Computed values

1. the aqueous oxidation of the In-P bond of In(OH)2(H2O)-PH2 (a cluster model of InP) by H2O2 with H3O⁺, 3 further explicit waters, etchant at 1 mol/L, its parts already together, multistep oxidation: ωB97M-V/SMD//B3LYP-D4 (remark: this method missed its lab check; probably too high, as this functional overestimates saddles with a long O-O bond; includes the metal's uptake of water; the metal may hold too few waters) Gibbs energy of the first transition state relative to the separated reactants (P-O forms, O-O breaks and 2 H transfers, 25 °C) 55.0 kJ/mol
2. aqueous cleavage of the Si-O bond of Si-OH at a corner of the cube Si8O12, whose other corners bear H (a cluster model of SiO2) by HF2⁻, associative pathway, 3 additional explicit waters, etchant concentration 1 mol/L: ωB97M-V/C-PCM//B3LYP-D4 (remark: this method missed its lab check; in ωB97M-V/SMD it lies below a neighboring minimum, so is no barrier from that side) Gibbs free energy difference ΔG at 25 °C of transition state 1 (Si-F formation accompanied by H transfer) with respect to the sum of the isolated reactants 7.7 kJ mol⁻¹
3. splitting of the SiHF-Si bond by OH⁻ at a (100)-type edge atom of a water-solvated ten-atom silicon cage with dangling bonds saturated by hydrogen, associative pathway, 3 additional explicit waters, etchant concentration 1 mol/L: r2SCAN-D4/SMD//B3LYP-D4 (remark: this method missed its lab check; in ωB97M-V/SMD it lies below a neighboring minimum, so is no barrier from that side) first transition-state Gibbs energy referenced to infinitely separated reactants (silicon–oxygen bond formation and 2 hydrogen transfers, 25 °C) 34.3 kJ mol⁻¹
4. the aqueous cleavage of the Si-O bond of Si(CH3)3-OSi(OH)3 (a cluster model of a silylated oxide or low-k film) by HF, 3 further explicit waters, etchant at 1 mol/L, associative path: r2SCAN-D4/SMD//B3LYP-D4 (remark: this method missed its lab check; in ωB97M-V/SMD it lies below a neighboring minimum, so is no barrier from that side) first transition-state Gibbs energy referenced to infinitely separated reactants (silicon–fluorine bond formation and 2 hydrogen transfers, 25 °C) 96.1 kJ mol⁻¹, ΔG$_{TS2}$ (Si-O breaking + 2 H transfers, T = 25 °C, relative to the free reactants) 96.2 kJ mol⁻¹
5. the aqueous cleavage of the Ge-Si bond of Ge(OSiH3)2(SiH3)-SiH3 (a cluster model of SiGe under its native oxide) by F⁻, 3 further explicit waters, etchant at 1 mol/L, associative path: ωB97M-V/C-PCM//B3LYP-D4 (remark: this method missed its lab check; no saddle was found, so a constrained structure stands in for it) ΔG‡(TS1) vs. separated reactants (Ge–F formation, 25 °C) 38.0 kJ mol⁻¹
6. aqueous cleavage of the Sn-O bond of Sn(CH3)(OH)2-OSn(OH)2CH3 (a cluster model of a tin-oxo resist) by F⁻, 3 added explicit waters, c(etchant) = 1 mol/L, via initial addition of the new group to the metal: PBE0-D3(BJ)/SMD//B3LYP-D4 (remark: this method missed its lab check; in ωB97M-V/SMD it lies below a neighboring minimum, so is no barrier from that side; includes the metal's uptake of water; the metal may hold too few waters; forms with a further bridge, which can be much lower, were left out) ΔG‡(TS1) vs. separated reactants (Sn–F formation, 25 °C) 25.5 kJ mol⁻¹
7. HF-induced Ge-Ge bond breaking in Ge(OH)$_{3}$-GeH$_{3}$ (a germanium cluster model) in water, associative pathway, 3 additional explicit waters, etchant concentration 1 mol/L: PBE0-D3(BJ)/SMD//B3LYP-D4 (remark: this method missed its lab check; in ωB97M-V/SMD it lies below a neighboring minimum, so is no barrier from that side) Gibbs free energy difference ΔG at 25 °C of transition state 1 (Ge-F formation accompanied by H transfer) with respect to the sum of the isolated reactants 44.7 kJ mol⁻¹, ΔG(separated reactants → TS2) for Ge–Ge bond cleavage at 25 °C 151.9 kJ mol⁻¹, Gibbs free energy of TS3 (H transfer) relative to the separated reactants at 25 °C 137.6 kJ mol⁻¹
8. wet chemical oxidation of the Ga-As bond in GaAs (cluster model GaCl$_{2}$(H$_{2}$O)-AsH$_{2}$) by aqueous H$_{2}$O$_{2}$, multistep oxidation in 1 M etchant with 3 extra explicit solvent waters: ωB97M-V/C-PCM//B3LYP-D4 (remark: this method missed its lab check; probably too high, as this functional overestimates saddles with a long O-O bond; includes the metal's uptake of water; the metal may hold too few waters) Gibbs energy of the first transition state relative to the separated reactants (As-O forms, O-O breaks and 3 H transfers, 25 °C) 101.0 kJ/mol
9. the aqueous oxidation of the Si-Si bond of SiH2(OH)-SiH2F (a cluster model of silicon) by peracetic acid, 3 further explicit waters, etchant at 1 mol/L, multistep oxidation: r2SCAN-D4/SMD//B3LYP-D4 (remark: this method missed its lab check; in ωB97M-V/SMD it lies below a neighboring minimum, so is no barrier from that side) Gibbs free energy difference ΔG at 25 °C of transition state 1 (Si-O formation accompanied by H transfer) with respect to the sum of the isolated reactants 15.0 kJ mol⁻¹
10. the aqueous cleavage of the Si-Ge bond of Si(GeH3)3-GeH3 (a cluster model of SiGe) by water, 3 further explicit waters, in pure water, direct path with no adduct: ωB97M-V/C-PCM//B3LYP-D4 (remark: this method missed its lab check; no saddle was found, so a constrained structure stands in for it) G(TS1) − G(separated reactants) at 25 °C (forming Si–O and breaking Si–Ge with H transfer) 164.9 kJ mol⁻¹
11. the aqueous cleavage of the Si-O bond of Si(CH(CH3)2)(OH)2-OSiH3 (a cluster model of a low-k film or a silane's monolayer) by water, 3 further explicit waters, in pure water, associative path: ωB97M-V/SMD//B3LYP-D4 (remark: this method missed its lab check; in ωB97M-V/SMD it lies below a neighboring minimum, so is no barrier from that side) first transition-state Gibbs energy referenced to infinitely separated reactants (silicon–oxygen bond formation and 2 hydrogen transfers, 25 °C) 107.0 kJ mol⁻¹, free-energy change from the separated reactants to the second transition state (Si–O bond scission accompanied by hydrogen transfer) at 25 °C 103.7 kJ mol⁻¹
12. aqueous cleavage of the Si-C bond of Si(OH)3-CH2Cl (a cluster model of a low-k film, as made or after a plasma) by water, associative mechanism, in pure water, 3 extra water molecules treated explicitly: r2SCAN-D4/SMD//B3LYP-D4 (remark: this method missed its lab check; in ωB97M-V/SMD it lies below a neighboring minimum, so is no barrier from that side) ΔG‡(TS1) vs. separated reactants (Si–O formation, 25 °C) 53.7 kJ mol⁻¹
13. aqueous oxidation of the Si-H bond of Si-H at a corner of a ten-atom cage cut from silicon and capped with H, as on a (111) face (a cluster model of silicon) by H2O2, multistep oxidation in 1 M etchant with 3 extra explicit solvent waters: PBE0-D3(BJ)/SMD//B3LYP-D4 (remark: this method missed its lab check; in ωB97M-V/SMD it lies below a neighboring minimum, so is no barrier from that side) first transition-state Gibbs energy referenced to infinitely separated reactants (silicon–oxygen bond formation and 2 hydrogen transfers, 25 °C) 98.8 kJ mol⁻¹
14. the aqueous cleavage of the Si-O bond of SiF3-OSO2OH (a cluster model of SiO2 in sulfuric acid) by OH⁻, 3 further explicit waters, etchant at 1 mol/L, associative path: r2SCAN-D4/SMD//B3LYP-D4 (remark: this method missed its lab check; no saddle was found, so a constrained structure stands in for it; in ωB97M-V/SMD it lies below a neighboring minimum, so is no barrier from that side) ΔG‡(TS1) vs. separated reactants (Si–O formation, 25 °C) -136.7 kJ mol⁻¹
15. the aqueous cleavage of the Si-Cl bond of SiH(SiH3)2-Cl (a cluster model of silicon after a halogen's etch) by HF2⁻, 3 further explicit waters, etchant at 1 mol/L, associative path: DLPNO-CCSD(T)/CBS//B3LYP-D4 plus ωB97M-V/SMD solvation (remark: this method missed its lab check; no saddle was found, so a constrained structure stands in for it) Gibbs free energy difference ΔG at 25 °C of transition state 1 (Si-F formation accompanied by H transfer) with respect to the sum of the isolated reactants 31.9 kJ mol⁻¹, free energy of the second transition state (Si–Cl bond breaking) relative to the isolated reactants at 25 °C 30.9 kJ mol⁻¹
16. NH$_{3}$-mediated Si–O bond hydrolysis in SiF$_{3}$–OSiH$_{3}$ (SiO$_{2}$ cluster model) in water, associative pathway, 3 additional explicit waters, etchant concentration 1 mol/L: PBE0-D3(BJ)/SMD//B3LYP-D4 (remark: this method missed its lab check; no saddle was found, so a constrained structure stands in for it; in ωB97M-V/SMD it lies below a neighboring minimum, so is no barrier from that side) ΔG‡(TS1) vs. separated reactants (Si–O formation, 25 °C) 31.2 kJ mol⁻¹
17. Si-Si oxidation in the Si(SiH$_{3}$)$_{2}$(OH)-SiH$_{3}$ silicon cluster model by H$_{2}$O$_{2}$(aq), multistep oxidation in 1 M etchant with 2 extra explicit solvent waters: PBE0-D3(BJ)/SMD//B3LYP-D4 (remark: this method missed its lab check; in ωB97M-V/SMD it lies below a neighboring minimum, so is no barrier from that side) first transition-state Gibbs energy referenced to infinitely separated reactants (silicon–oxygen bond formation and 2 hydrogen transfers, 25 °C) 83.2 kJ mol⁻¹
18. Si–H bond-breaking reaction of SiH$_{3}$-H with HF in water, associative pathway, 3 additional explicit waters, etchant concentration 1 mol/L: r2SCAN-D4/SMD//B3LYP-D4 (remark: this method missed its lab check; in ωB97M-V/SMD it lies below a neighboring minimum, so is no barrier from that side) first transition-state Gibbs energy referenced to infinitely separated reactants (silicon–fluorine bond formation and 2 hydrogen transfers, 25 °C) 74.9 kJ mol⁻¹, ΔG‡ of TS2 (Si–H scission with H transfer, 25 °C) measured from the separated reactants 62.9 kJ mol⁻¹
19. the aqueous cleavage of the Si-Si bond of SiH(SiH3)(OH)-SiH3 (a cluster model of silicon) by HF, 3 further explicit waters, etchant at 1 mol/L, associative path: ωB97M-V/SMD//B3LYP-D4 (remark: this method missed its lab check; in ωB97M-V/SMD it lies below a neighboring minimum, so is no barrier from that side) first transition-state Gibbs energy referenced to infinitely separated reactants (silicon–fluorine bond formation and 2 hydrogen transfers, 25 °C) 57.1 kJ mol⁻¹
20. aqueous hydrolysis of the germanium model compound Ge(OH)$_{3}$-GeH$_{3}$ at the Ge-Ge bond, associative mechanism, in pure water, 3 extra water molecules treated explicitly: ωB97M-V/SMD//B3LYP-D4 (remark: this method missed its lab check; in ωB97M-V/SMD it lies below a neighboring minimum, so is no barrier from that side) first transition-state Gibbs energy referenced to infinitely separated reactants (germanium–oxygen bond formation and 2 hydrogen transfers, 25 °C) 85.3 kJ mol⁻¹
21. Ge-Ge bond cleavage by F⁻ in the germanium cluster model Ge(OH)$_{3}$-GeH$_{3}$ in water, associative pathway, 3 additional explicit waters, etchant concentration 1 mol/L: PBE0-D3(BJ)/SMD//B3LYP-D4 (remark: this method missed its lab check; in ωB97M-V/SMD it lies below a neighboring minimum, so is no barrier from that side) ΔG‡(TS1) vs. separated reactants (Ge–F formation, 25 °C) 38.9 kJ mol⁻¹
22. aqueous oxidation of the Si-Si bond of SiH-Si across the dimer of a nine-atom cage cut from Si(100) and capped with H (a cluster model of silicon) by H2O2, multistep oxidation in 1 M etchant with 3 extra explicit solvent waters: ωB97M-V/SMD//B3LYP-D4 (remark: this method missed its lab check; in ωB97M-V/SMD it lies below a neighboring minimum, so is no barrier from that side) first transition-state Gibbs energy referenced to infinitely separated reactants (silicon–oxygen bond formation and 2 hydrogen transfers, 25 °C) 108.1 kJ mol⁻¹
23. the aqueous cleavage of the Ga-O bond of Ga(OH)2(H2O)-OGa(OH)2(H2O) (a cluster model of Ga2O3) by HBr, 3 further explicit waters, etchant at 1 mol/L, its parts already together, a path on which the metal first binds the new group: PBE0-D3(BJ)/SMD//B3LYP-D4 (remark: this method missed its lab check; in ωB97M-V/SMD it lies below a neighboring minimum, so is no barrier from that side; includes the metal's uptake of water; the metal may hold too few waters; forms with a further bridge, which can be much lower, were left out) ΔG‡(TS1) vs. separated reactants (Ga–Br formation, 25 °C) -19.8 kJ mol⁻¹
24. the aqueous oxidation of the Si-Ge bond of SiH(GeH3)(OH)-GeH3 (a cluster model of SiGe) by peracetic acid, 3 further explicit waters, etchant at 1 mol/L, multistep oxidation: LC-ωPBE-D3(BJ)/SMD//B3LYP-D4 (remark: this method missed its lab check; in ωB97M-V/SMD it lies below a neighboring minimum, so is no barrier from that side) first transition-state Gibbs energy referenced to infinitely separated reactants (silicon–oxygen bond formation and 2 hydrogen transfers, 25 °C) 67.3 kJ mol⁻¹, Gibbs free energy of TS2 (2 H transfers) relative to the separated reactants at 25 °C 66.3 kJ mol⁻¹
25. aqueous oxidation of the Si-Si bond of Si(OSiH3)(SiH3)2-SiH3 (a cluster model of silicon under its native oxide) by peracetic acid, multistep oxidation in 1 M etchant with 3 extra explicit solvent waters: PBE0-D3(BJ)/SMD//B3LYP-D4 (remark: this method missed its lab check; in ωB97M-V/SMD it lies below a neighboring minimum, so is no barrier from that side) first transition-state Gibbs energy referenced to infinitely separated reactants (silicon–oxygen bond formation and 2 hydrogen transfers, 25 °C) 71.1 kJ mol⁻¹
26. the aqueous oxidation of the Si-Ge bond of Si(GeH3)2F-GeH3 (a cluster model of SiGe) by H2O2, 3 further explicit waters, etchant at 1 mol/L, multistep oxidation: LC-ωPBE-D3(BJ)/SMD//B3LYP-D4 (remark: this method missed its lab check; in ωB97M-V/SMD it lies below a neighboring minimum, so is no barrier from that side) Gibbs free energy difference ΔG at 25 °C of transition state 1 (Si-O formation accompanied by H transfer) with respect to the sum of the isolated reactants 48.5 kJ mol⁻¹
27. the aqueous cleavage of the Si-O bond of Si(OSiH3)2(NH2)-OSiH3 (a cluster model of silicon oxynitride) by F⁻, 3 further explicit waters, etchant at 1 mol/L, associative path: ωB97M-V/C-PCM//B3LYP-D4 (remark: this method missed its lab check; in ωB97M-V/SMD it lies below a neighboring minimum, so is no barrier from that side) ΔG‡(TS1) vs. separated reactants (Si–F formation, 25 °C) 37.7 kJ mol⁻¹
28. HBr-induced Ti–N bond rupture in the oxidized titanium nitride surface model Ti(OH)$_{3}$-NHTi(OH)$_{3}$ under aqueous conditions, reactants plus 3 explicit H2O, preformed etchant complex conc. 1 M, incoming group attaches to the metal first: r2SCAN-D4/SMD//B3LYP-D4 (remark: this method missed its lab check; the vibrations don't confirm a saddle; includes the metal's uptake of water; the metal may hold too few waters; forms with a further bridge, which can be much lower, were left out) ΔG‡(TS1) vs. separated reactants (Ti–Br formation, 25 °C) -33.3 kJ mol⁻¹
29. the aqueous cleavage of the W-O bond of WO2(OH)-OWO2OH (a cluster model of WO3) by two HF, 3 further explicit waters, etchant at 1 mol/L, its parts already together, a path on which the metal first binds the new group: PBE0-D3(BJ)/SMD//B3LYP-D4 (remark: this method missed its lab check; in ωB97M-V/SMD it lies below a neighboring minimum, so is no barrier from that side; includes the metal's uptake of water; the metal may hold too few waters; forms with a further bridge, which can be much lower, were left out) ΔG‡(TS1) vs. separated reactants (W–F formation, 25 °C) 11.4 kJ mol⁻¹
30. H$_{3}$O⁺-assisted Ge–O bond scission of GeH$_{3}$-OH by aqueous HF, 3 more waters included explicitly, 1 mol dm⁻³ etchant with its components already associated, proceeds associatively: DLPNO-CCSD(T)/CBS//B3LYP-D4 plus ωB97M-V/SMD solvation (remark: this method missed its lab check; in ωB97M-V/SMD it lies below a neighboring minimum, so is no barrier from that side) Gibbs free energy difference ΔG at 25 °C of transition state 1 (Ge-F formation accompanied by H transfer) with respect to the sum of the isolated reactants 15.6 kJ mol⁻¹
31. wet chemical oxidation of the In-P bond in InP (cluster model InCl$_{2}$(H$_{2}$O)-PH$_{2}$) by aqueous Br$_{2}$, multistep oxidation in 1 M etchant with 3 extra explicit solvent waters: ωB97M-V/C-PCM//B3LYP-D4 (remark: this method missed its lab check; no saddle was found, so a constrained structure stands in for it; includes the metal's uptake of water; the metal may hold too few waters) Gibbs energy of the first transition state relative to the separated reactants (P-Br forms and Br-Br breaks, 25 °C) 15.2 kJ/mol
32. aqueous-phase Ge–H bond breaking induced by OH⁻ in the Ge(SiH$_{3}$)$_{2}$F–H cluster representing SiGe, associative pathway, 3 additional explicit waters, etchant concentration 1 mol/L: PBE0-D3(BJ)/SMD//B3LYP-D4 (remark: this method missed its lab check; in ωB97M-V/SMD it lies below a neighboring minimum, so is no barrier from that side) first transition-state Gibbs energy referenced to infinitely separated reactants (germanium–oxygen bond formation and 2 hydrogen transfers, 25 °C) 31.5 kJ mol⁻¹